Calculated properties

According to r2SCAN+rVV10, rhombohedral Rb6US6 [R-3, no. 148] has an occupied S 3p band center relative to the valence band maximum of -1.15 eV.